Computed values

r2SCAN+rVV10 predicts that FrPaS3 (Pm-3m) has an average electron effective mass of 4.10 mₑ.
r2SCAN+rVV10 gives C32H36N2 (P-1) an average electron effective mass of 2.30 mₑ.
r2SCAN+rVV10 gives NaIrH2Cl8 (C2/m) an average electron effective mass of 17.00 mₑ.
r2SCAN+rVV10 predicts that C8H3Cl2FN2 (P21/c) has an average electron effective mass of 11.00 mₑ.
DFT (r2SCAN) gives BaSi6N8 (Imm2) an average electron effective mass of 1.30 mₑ.
r2SCAN+rVV10 predicts that K2(SH)I (P21/m) has an average electron effective mass of 0.38 mₑ.
DFT (r2SCAN) predicts that TbPO4 (I41/amd) has an average electron effective mass of 1.70 mₑ.
r2SCAN+rVV10 gives C11H8N2S (P21) an average electron effective mass of 3.90 mₑ.
r2SCAN+rVV10 predicts that C5H7N3O2S (P21/c) has an average electron effective mass of 7.50 mₑ.
DFT (r2SCAN) gives Sr2V2O7 (Cmc21) an average electron effective mass of 4.50 mₑ.
r2SCAN+rVV10 predicts that Mg2Sn2AsP3 (C2) has an average electron effective mass of 0.17 mₑ.
r2SCAN+rVV10 gives C6H10CuN2O6S (P-1) an average electron effective mass of 22.00 mₑ.
r2SCAN+rVV10 gives Cs2OsOCl5 (I4mm) an average electron effective mass of 20.00 mₑ.
DFT (r2SCAN) predicts that Y3AgGeS7 (P63) has an average electron effective mass of 0.89 mₑ.
DFT (r2SCAN) gives LaBePuN3 (P-1) an average electron effective mass of 1.60 mₑ.
r2SCAN+U+rVV10 gives Cd3VCl8 (R-3m) an average electron effective mass of 0.42 mₑ.